Calculated properties

We ran r2SCAN+rVV10 on the (101) surface of GeBr2 [Pnma] and found that its specific surface energy is 0.1 J m⁻².

When TaRuBa$_2$O$_6$ [#225] is calculated with DFT-r2SCAN, the net magnetic moment μ is 0.1 μ_B/atom.

When Li4WO5 [P-1] is calculated with DFT-r2SCAN, the mass density is 5.48 g/cc, the E$_{hull}$ (compound itself excluded from the hull) is -52 meV atom⁻¹ and the cohesive energy (E$_{coh}$) is 5.23 eV atom⁻¹.

When the Cu$_2$MgSc$_2$ (110) surface [#127] is calculated with DFT-r2SCAN, the specific surface energy is 1.4 J m⁻².

We ran DFT-r2SCAN on L12 Ir$_3$Ti [#221] and found that its heat of formation is -0.8 eV atom⁻¹.

When SnCd$_6$Hg$_3$Li$_2$Te$_4$Se$_8$ [#81] is calculated with DFT-r2SCAN, the electronic part of the relative permittivity at the r²SCAN level is 7.70.

We ran DFT-r2SCAN on the NiTmC$_2$ (100) surface [#38] (treated as non-magnetic) and found that its specific surface energy is 2.0 J m⁻².

When Hg$_2$Au$_2$Cu [#139] is calculated with DFT-r2SCAN, the mass density is 14.90 g/cc, the cohesive energy (E$_{coh}$) is 2.28 eV atom⁻¹ and the DOS(E$_F$) is 0.282 per eV per atom.

We ran r2SCAN+rVV10 on Nb$_5$Bi$_3$Pb$_6$Se$_{19}$ [#38] and found that its cell volume per atom is 25 Å3/atom.

When CoTiSb [#189] is calculated with DFT-r2SCAN, the cell volume per atom is 16 Å3/atom.

When GaSc$_2$Cu$_3$O$_6$ [#193] is calculated with DFT-r2SCAN, the net magnetic moment μ is 0.0 μ_B/atom.

We ran DFT-r2SCAN on Ti15Sn4WO40 [P-1] and found that its mass density is 5.16 g/cc, its E$_{hull}$ (compound itself excluded from the hull) is 41 meV atom⁻¹, its cohesive energy (E$_{coh}$) is 6.35 eV atom⁻¹ and its DOS(E$_F$) is 0.13 per eV per atom.

When Pd$_2$B [#58] is calculated with DFT-r2SCAN, the heat of formation is -0.3 eV atom⁻¹.

We ran DFT-r2SCAN on the PtMo$_5$Ge$_2$ (001) surface [#140] and found that its specific surface energy is 2.1 J m⁻².

When the calcium ferrite-type Al$_2$CaO$_4$ (100) surface is calculated with DFT-r2SCAN, the specific surface energy is 1.4 J m⁻².

We ran r2SCAN+rVV10 on Cs2AgBr3 [Pnma] and found that its bulk modulus K is 16 GPa.